a-GaZnO (Ga:Zn = 5:1), O atom (bonded to 3 Ga; 3.72 Å from the defect) at an O vacancy holding one H (charge +1; as H on metal; the missing O was bonded to 3 Ga and 1 Zn; nearest metals Ga at 1.7 Å, Ga at 2.1 Å, Ga at 2.3 Å, Zn at 2.8 Å and Ga at 3.5 Å); r²SCAN (remark: not checked against measurements; a learned potential made the glass; without the cell's charged background, about 0.2 eV higher per unit of positive charge; with the core hole its sign may differ); O 1s XPS binding energy shift (initial-state approximation) referenced to the mean of all O sites in the defect-free film 0.12 eV; initial-state contribution to the O 1s binding energy shift, referenced to the same atom with no defect present 0.19 eV